r2SCAN with HSE06 band edges gives Be_Hf in o-HfO2 (Pca21) (dopant-favourable growth limit, (Δμ_Be, Δμ_Hf) = (-4.85, -9.15) eV with respect to the elements) (remark: not checked against measurements) a ΔEf(q = 0) with the Fermi energy at the VBM of 4.26 eV, a ΔEf(q = -2) with the Fermi energy at the VBM of 7.11 eV and a formation energy (EF = Eg/2) of 1.02 eV.
r²SCAN predicts that a Zn atom (bonded to 4 O; 3.74 Å from the defect) at an O vacancy holding one H (charge +1; as H on metal; the missing O was bonded to 1 Ga and 2 Zn; nearest metals Zn at 1.9 Å, Zn at 2.1 Å, Ga at 2.1 Å, Zn at 2.8 Å and In at 3.3 Å) in amorphous InGaZnO4 (remark: such values missed their lab check; a learned potential made the glass; includes a lasting rearrangement of the glass) has a ⁶⁷Zn C_Q of -19.9 MHz and an electric field gradient asymmetry parameter of 0.19.
transition-state theory on r2SCAN+rVV10 predicts that the reaction [C4H9O3P]H* + MoO2Cl2 → [C4H9O3P]MoO2Cl* + HCl at a full inhibitor layer of butylphosphonic acid (bound by BuPO3H2 + OH* → PC4H10O3* + H2O; 4.7 per nm²) on amorphous Ta2O5 with 4.7 OH/nm² (supercell area 1.27 nm², p_gas = 10 Pa) (remark: not checked against measurements; one patch of a glass that a learned potential made; the slab has a lower form; with estimated vibrations) has a common logarithm of the net per-site reaction rate in s⁻¹ at 250 °C, competition from other reactions ignored of -5.8, a common logarithm of the net per-site reaction rate in s⁻¹ at 400 °C, competition from other reactions ignored of -4.5 and a common logarithm of the net per-site reaction rate in s⁻¹ at 550 °C, competition from other reactions ignored of -3.6.
r2SCAN-D4//ωB97X-D3(BJ) gives the loss of H⁻ from CHF2OCH3 on gas-phase electron attachment to leave neutral CHF2OCH2 (parent molecule: difluoromethyl methyl ether) (remark: not checked against measurements) a thermodynamic energy threshold E_thr at 0 K of 3.35 eV.
r2SCAN with semicore states predicts that a Ga atom (bonded to 5 O at 1.85 to 2.09 Å) (the higher in coupling of 2 such) in amorphous indium gallium zinc oxide with an atomic ratio of In:Ga:Zn = 1:2:1 (pristine structure from quench run 2) (remark: such values missed their lab check; a learned potential made the glass) has a gallium-71 quadrupolar coupling C_Q of 13.8 MHz.
rev-vdW-DF2//r2SCAN+rVV10 gives the reaction RuO4 → RuO3* + O* at a full inhibitor layer of bis(dimethylamino)dimethylsilane (bound by SiMe2(NMe2)2 → SiC6H17N2* + ½ H2; 1.9 per nm²), less one molecule per cell, on bare Ru(0001) (1.57 nm² cell) (remark: not checked against measurements; its electronic state is in doubt) a reaction energy from the separated reactants to the adsorbed products of -5.08 eV.
RPBE on rescaled PBEsol geometries gives the (112) surface of Al3Sc (L12 structure, unreconstructed, vicinal to (111), lowest-energy edge termination in PBEsol at midway chemical potentials, whose least coordinated atom is Sc with 7 neighbours, with 0.33 more Sc atoms per period than the crystal and its terraces would have) (remark: not checked against measurements) a work function Φ of 3.73 eV.
HISS predicts that complex of one oxygen vacancy and 2 hydrogen atoms near the a-Al2O3/a-InGaZnO4 interface (2.4 angstroms inside the InGaZnO4 (amorphous) from interface 1) (remark: one site in one model; a nearby site is lower; a lower state of another sort isn't counted; a lower structure may be missing; the passivant doesn't stay bonded at the defect; includes a wider rearrangement of the stack; not checked against measurements) has an energy change on passivation, atoms exchanged with H2 molecules, Fermi level at midgap of amorphous InGaZnO4 (negative if exothermic) of -3.93 eV.
ωB97M-V/C-PCM//B3LYP-D4 gives splitting of Si(CH3)3–OH (a cluster mimicking low-k organosilica) at the Si–O bond by H3PO4 under aqueous conditions (microsolvated by 3 additional H2O, c(etchant) = 1 mol/L, direct path without an adduct) (remark: this method missed its lab check; a structure keeps a stray imaginary mode) a Δ‡G at 25 °C (greatest increase from the reactants or any preceding local minimum) of 99.9 kJ mol⁻¹ and a log₁₀(k_TST/s⁻¹) per bond (25 °C, [etchant] = 1 M) of -4.7.
r2SCAN + T-matrix and Boltzmann transport predicts that Ge_Si in beta-N4Si3 (1×10²⁰ cm⁻³ defects in the -2 charge state, Ge displaced on relaxation into an interstitial–vacancy-like pair, without phonon–carrier scattering) (remark: this method missed its lab check on dopants that give free carriers; the defect's scattering is probably a little low; this method makes the pure crystal's conductivity far too high) has a mode-averaged phonon-defect scattering rate at ν = 2 THz of 1.2 ns⁻¹, a mode-averaged phonon-defect scattering rate at ν = 3 THz of 13 ns⁻¹, a mode-averaged phonon-defect scattering rate at ν = 4 THz of 170 ns⁻¹, a mode-averaged phonon-defect scattering rate at ν = 6 THz of 140 ns⁻¹, a mode-averaged phonon-defect scattering rate at ν = 8 THz of 180 ns⁻¹ and a mode-averaged phonon-defect scattering rate at ν = 12 THz of 150 ns⁻¹.
PBE0-D3(BJ) on r2SCAN+rVV10 geometries predicts that one Kr atom in amorphous organosilicate dielectric (SiCOH) averaging 0.67 methyl groups per silicon atom (simulated as Si27C18O45H54) (in the limiting constriction of one cell, whose centre lies 1.68 Å from the nearest atom of the undistorted network, shortest contact 2.74 Å for Kr···H) (remark: not checked against measurements; the glass is a bond-switching model) has an activation energy of permeability (peak of the lowest-barrier path across the glass, gas-phase reference) of 0.36 eV and a migration energy Em (deepest site to the peak of the lowest-barrier path across the glass) of 0.59 eV.
r²SCAN predicts that tetragonal (P42/nmc) Hf0.5Zr0.5O2 with Se on 3.12% of the anion sites (stress-free, one quasi-random Hf16Zr16O62Se2 cell) (remark: the same calculation in r2SCAN+rVV10 missed its lab check; the tetragonal cell is distorted, and is tetragonal only on average; functionals disagree widely) has a direction-averaged clamped-strain static permittivity of 41.8, a lowest principal static dielectric constant at constant strain of 20.1, an intermediate principal clamped static permittivity ε^S of 31.5 and a largest principal static dielectric constant at fixed strain of 73.9.
B2GP-PLYP-D3(BJ)//ωB97X-D3(BJ) predicts that the process e⁻ + Pd(PF3)2 → Pd(PF3) + PF3⁻ (dissociative attachment, gas phase) (remark: not checked against measurements) has a thermodynamic energy threshold E_thr at 0 K of 1.72 eV.
ωB97M-V/C-PCM//B3LYP-D4 predicts that the aqueous cleavage of the Si-H bond of Si(AsH2)(SiH3)(OH)-H (a cluster model of silicon with arsenic) by OH⁻ (3 additional explicit water molecules, 1 M etchant, associative mechanism) (remark: this method missed its lab check; the change with temperature is unreliable) has a log₁₀(k_TST/s⁻¹) per bond (80 °C, [etchant] = 1 M) of 5.3.
HSE06 gives N on Ga's site in wurtzite GaN (P63mc) (charge +3, spin 1/2, about Cs symmetry, nucleus: N with 3 Ga at 1.92 to 1.95 Å, with the most spin) a p contribution to the site's PAW-sphere spin magnetisation of 0.546 electrons.
PBEsol predicts that the Bi–vacancy pair moving on the Si sublattice in diamond cubic Si (Fd-3m) (path: the lowest for long-range travel, charge -1) (remark: a change of spin could lower the barrier; the same calculation in r2SCAN missed its lab check) has an activation volume for migration (positive when the barrier increases with pressure) of -10.4 Å³, a minimum ∂Em/∂ε_biax over orientations, (001) plane, tensile strain positive of 27 meV/%, a strain derivative of the migration barrier for biaxial strain in the (001) plane (tensile positive), maximum over orientations of 157 meV/%, a lowest (signed) strain coefficient of the migration energy among orientations, under uniaxial tension along [110] of -27 meV/% and a (∂Em/∂ε)_max over orientations, uniaxial stress along [110], tension positive of 86 meV/%.
PBE0-D3(BJ)//ωB97X-D3(BJ) predicts that the gas-phase dissociative electron attachment e⁻ + Ta(NMe2)5 → Ta(NMe2)4⁻ + NMe2 (remark: not checked against measurements) has a thermodynamic energy threshold E_thr at 0 K of 3.21 eV.
scalar-relativistic r2SCAN gives an isolated pair of neutral Te and Au atoms (lowest electronic state found, the interaction energy over the bare nuclei's repulsion) (remark: not checked against measurements) a φ(r = 0.4 Å) of 0.0595, a φ(r = 0.45 Å) of 0.0467, a φ(r = 0.5 Å) of 0.0376, a φ(r = 0.6 Å) of 0.0253, a φ(r = 0.7 Å) of 0.0171 and a φ(r = 0.8 Å) of 0.0117.
DD-RSH-CAM gives C on S's site in zinc-blende CdS (F-43m) (remark: a further charge may be stable) a highest stable defect charge state of 0.00 e.
rev-vdW-DF2 predicts that Rh(100) with one Rh atom 3.7 Å below the surface replaced by N (N moves off-site on relaxation) has a signed vertical distance of N above the clean slab's top atoms of -3.71 Å, a shift of N from its lattice site of 1.91 Å, a shortest d(N–Rh) of 1.98 Å, an AIM atomic charge q_N of -0.78 e and a largest shift in a host atom's position of 0.11 Å.
r2SCAN ΔSCF on r2SCAN+rVV10 geometries predicts that a Cl atom (bonded to Si) of intact adsorbed Si(nPr)Cl3 on bare Mo(110) (coverage 0.89 per nm²) (remark: its lab check passed, but had no case like this; at best metastable, as a reacted form is lower; the hole is probably overscreened in this small cell; a charge-transfer final state, so the main line may lie higher) has an EB(Cl 2p3/2) (EF = 0, calibrated to one experimental line) of 200.86 eV.
r2SCAN+rVV10 predicts that a free-standing (100) film of 6 cation layers cut from non-polar orthorhombic (Pbcn) ZrO2 (indexed on a 5.0 × 5.6 × 5.2 Å cell, with 2 H2O taken up on each face per 29 Å² cell) (remark: this method missed its lab check; the Pbcn crystal isn't quite a minimum) has a γ_surf (mean of both faces, relative to the crystal and free H2O at 0 K) of -0.14 J m-2 and a binding energy per adsorbed H2O relative to the pristine film (negative for favorable binding) of -2.189 eV.
r²SCAN predicts that oxygen vacancy (V_O) close to the interface between amorphous SiO2 and amorphous InGaZnO4 (model 2) (1.3 Å into the amorphous InGaZnO4 from interface 2, total charge +2, reaction: H in the O vacancy + H on a nearby anion → the vacancy + H2) (remark: one path at one site in one model; the reactants have a lower arrangement; not checked against measurements) has a forward energy barrier of 0.26 eV and a reaction energy of 0.09 eV.
ωB97M-V//r2SCAN+rVV10 predicts that the reaction Ga* + 3 F* + C2H6(g) → Ga vacancy + GaF2(C2H5)(g) + HF(g) at a top Ga atom (originally bonded to 5 F) on (01-12) GaF3 at the fivefold site (2.01 nm² supercell) (remark: r2SCAN+rVV10 missed its lab check on which materials etch) has an overall reaction energy, normalized per atom removed of 5.08 eV.